Formula & Case & Method & Remark & Result \\
\hline
OH/NH-terminated β-Si3N4(0001) (6.0 and 6.0 nm⁻², respectively) & reaction O-H* + AlMe3 → O-AlMe2* + CH4 (first ligand exchange), 1.50 nm² cell & HSE06-D3(BJ)//r²SCAN+rVV10 & one edge is a state of the slab's back & computed thin-slab band gap including surface states before the reaction 5.02 eV; highest occupied level of the slab relative to the vacuum level before the reaction -7.26 eV; slab LUMO energy relative to vacuum before the reaction step -2.24 eV; computed electronic gap of the thin slab model with its surface states in the TS structure 5.01 eV; computed thin-slab Eg including surface states after reaction and desorption of any gaseous byproduct 5.01 eV; highest occupied level of the slab relative to the vacuum level after the reaction and removal of any gaseous product -6.80 eV \\
bare α-quartz SiO2(0001), closed by siloxane bridges & reaction ZrCp(NMe2)3 → Zr(C5H5)(NMe2)2* + NMe2* (dissociative adsorption), 1.44 nm² cell & HSE06-D3(BJ)//r²SCAN+rVV10 & one edge is a state of the slab's back & computed thin-slab band gap including surface states before the reaction 7.71 eV; highest occupied level of the slab relative to the vacuum level before the reaction -9.71 eV; slab LUMO energy relative to vacuum before the reaction step -2.00 eV \\